Calculations on a (11-20) slab of strontium nickel silicide (SrNiSi2) in R3m (7.8 Å film) with r²SCAN+rVV10 yield a work function Φ of 3.40 eV. Calculations on Nb substituting for Ge in Cu2GeTe3 in Cm (1 in 5) with MACE-MPA-0 (machine-learned potential) yield a substitution energy of 0.12 eV. Calculations on a cobalt-on-nickel substitution (Co_Ni) in zirconium nickel boride (ZrNiB4) in Cmmm (1 in 4) with MS-PBEl yield a mean density of states in a window of roughly ±0.4 eV centred on EF of 0.303 states/eV per atom. With mBEEF, we obtain for a gold-on-iridium substitution (Au_Ir) (site 1 of 2) in Ti-Ir-Al compound Ti6Ir7Al16 in Fm-3m (1 in 7) a mean density of states in a window of roughly ±0.4 eV centred on EF of 0.390 states/eV per atom.